* BaRhPdSb2, (100) film, about 9 Å thick (on the ordered crystal's own axes), with Co for the outermost Rh: mBEEF (remark: doubtful) work function 3.89 eV
* WMn₂Ga (space group No. 123), (110) slab, film 6.3 angstroms in thickness: DFT-r2SCAN (remark: doubtful) surface energy σ 1.90 J m⁻²
* MgHfBi (space group No. 139): DFT-PBEsol electronic DOS in a window of about ±0.4 eV centered on the Fermi energy 0.442 states/eV per atom, polycrystalline shear modulus in the Voigt-Reuss-Hill approximation 29.46 GPa, isotropic Young's modulus in the Voigt–Reuss–Hill (VRH) scheme 77.06 GPa, c11 100.0 GPa, c12 57.23 GPa, c13 39.99 GPa
* ZrTaW2C4 (space group P21/m), (010) surface, 7.8 Å film: DFT-r2SCAN surface energy σ 3.07 J m⁻²
* Zr₃TaSe₈, neutral Zr vacancy (V_Zr) (site 2 of 2) in a sheet, 36-atom supercell, referenced to the pure elements: DFT-r2SCAN ΔEf 6.25 eV
* Ti3TaGa2C2 (space group P3m1), Si substituting for C (next to 6 Ti), 1 in 8: DFT-PBEsol electronic DOS in a window of about ±0.4 eV centered on the Fermi energy 0.388 states/eV per atom
* AuAsTe (space group No. 12), (100) slab, film 11.5 angstroms in thickness: DFT-HSE06 (remark: doubtful: this k-mesh is coarse for a metal) work function 4.66 eV
* θ-tantalum nitride (space group No. 187), Nb-for-Ta substitution (Nb_Ta), 12.5% Nb doping: DFT-PBEsol electronic DOS in a window of about ±0.4 eV centered on the Fermi energy 0.079 states/eV per atom
* YSc₂In₂N₅ (space group No. 12): DFT-r2SCAN cell volume per atom 12.6 Å^3/atom
* LaBrI₂ (space group No. 11), (010) slab, film 11.4 angstroms in thickness: DFT-HSE06 ionization potential 6.55 eV
* NaCdSbS₃ (space group No. 15): DFT-r2SCAN cell volume per atom 23.6 Å^3/atom
* D022 niobium trialuminide, Cd-for-Nb substitution (Cd_Nb), 11.1% Cd doping: DFT-HSE06 electronic DOS in a window of about ±0.4 eV centered on the Fermi energy 0.158 states/eV per atom